DFT results

Formula	Symmetry	System	Theory	Remark	Result
tetragonal Al₄PdSi	I4₁/amd	(110) slab, film thickness 8.4 Å	r2SCAN+SOC	doubtful: it includes the strain energy of another functional's geometry	surface formation energy 1.15 J m⁻²
tetragonal RuGdSi	P4/nmm	(100) slab, film thickness 4.2 Å	r2SCAN+SOC	-	magnetic moment per atom 2.51 μ_B/atom
cubic RbCs₂AsF₆	Fm3̄m	(110) slab, film thickness 13.3 Å	HISS+SOC	-	calculated lowest direct bandgap 5.768 eV
monoclinic Cu₆Ni₅Rh	P2/m	substitutional iron on the nickel site (FeNi) (next to 8 Cu and 4 Ni), sublattice concentration 1/10	r²SCAN	-	spin polarization P close to the Fermi level -52.97 %; net spin magnetisation per cell 9.012 μB; maximum site-projected spin moment 3.273 μB
θ-Ga₂Cu	-	(001) slab, film thickness 11.5 Å	r²SCAN	-	density of electronic states g(E) within roughly 0.2 eV on either side of the Fermi level 0.387 states/eV per atom
monoclinic In₆NiRh₅	P2/m	-	HSE06	-	density of electronic states g(E) within roughly 0.4 eV on either side of the Fermi level 0.287 states/eV per atom
cubic Ni₆Sc₂B	Fm3̄m	substitutional gallium on the boron site (GaB), sublattice concentration 1/4	LDA	doubtful: it includes the strain energy of another functional's geometry	substitutional energy 1.57 eV
YCo4Sn2Ge4	I-42m	(100) surface, 9.8 Å film	HSE06	doubtful: it includes the strain energy of another functional's geometry	surface formation energy 1.60 J m⁻²
tetragonal Ni₂MoW	P4/mmm	substitutional niobium on the tungsten site (NbW), sublattice concentration 1/8	r²SCAN	-	unit cell dimension a 3.733 angstrom; lattice parameter c 3.744 angstrom; ⟨d⟩ from the doped site to its 12 NNs 2.671 angstrom; relative variation of the volume per atom 0.407 %
rhombohedral HfSe₂ (hafnium diselenide)	R3̄m	two-dimensional crystal, 1 layer thick	rVV10	-	cleaving energy 0.35 J m⁻²
orthorhombic RhZrMg	Pnma	substitutional palladium on the rhodium site (PdRh), sublattice concentration 1/8	BEEF-vdW	-	density of electronic states g(E) within roughly 0.4 eV on either side of the Fermi level 0.636 states/eV per atom
orthorhombic CoAuK₂O₄	Amm2	-	SevenNet-0+D3(BJ) (machine-learned potential)	-	lowest zone-centre optic mode frequency (negative when imaginary) 79.67 cm^-1
Rb4OBr2	I4/mmm	(100) surface, 8.1 Å film	HSE03	-	calculated lowest direct bandgap 1.244 eV
rhombohedral Hg₂NaRbBr₆	R3̄	(112̄0) slab, film thickness 14.2 Å	HSE12s+SOC	doubtful: the cells may differ in a second way, such as a distortion that only some of them made, so their differences needn't come from the stated change	calculated band gap 3.62 eV
Tl2HSBr	-	(100) film, about 12 Å thick (on the ordered crystal's own axes), with Cs for the outermost Tl	HSE06	-	calculated lowest direct bandgap 2.889 eV
Bi2Sb4SeTe8	P3m1	neutral Cu interstitial, 45-atom cell, from the pure elements	LDA	-	energy of formation 0.86 eV
delafossite YCuO2	R-3m	W substituting for Cu, 1 in 13	r²SCAN	doubtful	maximum site-projected spin moment 0.317 μB
monoclinic SrZrO₃ (SZO)	C2/c	(010) slab, film thickness 10.0 Å	r²SCAN	-	ionisation energy 4.75 eV
hexagonal Ag₃Te	P6₃/mmc	-	r²SCAN	-	formation energy per atom 0.01 eV per atom
monoclinic Zn₂Cd₃MgO₆	Cm	neutral hydrogen interstitial (Hᵢ), 24-atom host supercell	r²SCAN	-	calculated largest gap near EF 0.498 eV; calculated HOMO-LUMO gap 0.000 eV
V2O3	C2/m	(100) surface, 9.9 Å film	HSE06	-	density of electronic states g(E) within roughly 0.2 eV on either side of the Fermi level 0.184 states/eV per atom
KYTe4	P4/nbm	-	MS1	-	CBM effective mass 0.48 m₀
tetragonal Cd₂SPo	I4̄2d	-	r²SCAN	-	hole effective mass (harmonic mean over directions) 0.125 m₀
triclinic In₆Ag₂Au₅Sb₂	P1	substitutional germanium on the indium site (GeIn) (site 4 of 6), sublattice concentration 1/12	r²SCAN	-	density of electronic states g(E) within roughly 0.4 eV on either side of the Fermi level 0.309 states/eV per atom